Simulation summary

With r2SCAN meta-GGA, we obtain for Zr2Ti2Pd3PtSi4 in Fmm2 a formation energy of -0.84 eV/atom.

Calculations on Na2SrPbCl6 in R3 with WC yield a formation energy of -1.93 eV/atom.

With r2SCAN+rVV10, we obtain for Na2Ag2TiS4 in C222 (remark: doubtful: it includes the strain energy of another functional's geometry) a formation energy of -1.00 eV/atom.

With rSCAN, we obtain for Ti2PdAu in Fm-3m (remark: doubtful: it includes the strain energy of another functional's geometry) a formation energy of -0.38 eV/atom.

Calculations on Cu2ZnCdV2O8 in C2/m with r2SCAN+D3(BJ) yield a formation energy of -1.81 eV/atom.

Calculations on HfPt4Se9Te in P3m1 with rMS-RPBEl (remark: doubtful: it includes the strain energy of another functional's geometry) yield a formation energy of -0.45 eV/atom.

With HSE06 hybrid DFT, we obtain for In2Al4N3P3 in Cm a formation energy of -0.61 eV/atom.

With DFT (PBEsol), we obtain for Cd4HgS4Se in R3m a formation energy of -0.54 eV/atom.

Calculations on Ti4AlSn in C2/m with rev-vdW-DF2 yield a formation energy of -0.30 eV/atom.

Calculations on CsCo2P2 in I4/mmm with PET-OMat-S (machine-learned potential) yield a formation energy of -0.59 eV/atom.

Calculations on CsKSe in F-43m with HSE06 hybrid DFT yield a formation energy of -1.15 eV/atom.

With r2SCAN meta-GGA, we obtain for Ir2Au5 in C2/m a formation energy of 0.33 eV/atom.

Calculations on Li2TiO3 in Cmmm with RPA@r2SCAN yield a formation energy of -2.79 eV/atom. Measurements on Li2TiO3 (C2/c) find a formation enthalpy of -1670.7 kJ/mol, or -2.8859 eV/atom (298.15 K).

Calculations on ZrNiCu4 in F-43m with PET-OMat-S (machine-learned potential) yield a formation energy of -0.14 eV/atom.

Calculations on Ti3Ru in P4/mmm with r2SCAN meta-GGA yield a formation energy of -0.40 eV/atom.

With TM, we obtain for Be4Te3O in Amm2 a formation energy of -0.50 eV/atom.

Calculations on Ga3Al3N2As4 in P3m1 with HSE06 hybrid DFT yield a formation energy of -0.29 eV/atom.

With HSE06 hybrid DFT, we obtain for CoAgSn2 in P-3m1 a formation energy of 0.19 eV/atom.

With r2SCAN+rVV10, we obtain for HfTiMoCu in F-43m a formation energy of -0.09 eV/atom.

With r2SCAN+D3(BJ)-ATM, we obtain for Ba2ScO3Cl in P4/nmm a formation energy of -3.37 eV/atom.

Calculations on LiSbS2 in Pnma with r2SCAN+D3(BJ) yield a formation energy of -0.86 eV/atom.

With r2SCAN meta-GGA, we obtain for In2MnZnF6 in Fm-3m a formation energy of -2.34 eV/atom.

Calculations on Mo2CuB2 in Immm with DFT (PBEsol) yield a formation energy of -0.33 eV/atom.

Calculations on Cd2Zn3O5 in Cm with DFT (PBEsol) yield a formation energy of -1.27 eV/atom.

Calculations on MoWGe4 in Cmmm with r2SCAN+SOC yield a formation energy of 0.02 eV/atom.

With DFT (PBEsol), we obtain for Hg2Cd2Se2TeS in P1 a formation energy of -0.35 eV/atom.

With PET-OMat-S (machine-learned potential), we obtain for RbRhTe2 in R-3m a formation energy of -0.60 eV/atom.

With optB88-vdW, we obtain for PbCdSn2Te2Se2 in Pmmm a formation energy of -0.39 eV/atom.

Calculations on Sr4TiSnO8 in C2/m with MACE-MPA-0 (machine-learned potential) yield a formation energy of -2.86 eV/atom.

With DFT-LDA, we obtain for TiSnSe2Te2 in C2/m (remark: doubtful: it includes the strain energy of another functional's geometry) a formation energy of -0.53 eV/atom.

Calculations on BaCaCu in I4mm with r2SCAN meta-GGA yield a formation energy of 0.05 eV/atom.

Calculations on MoCu4Al3 in P4/mmm with DFT (PBEsol) yield a formation energy of -0.08 eV/atom.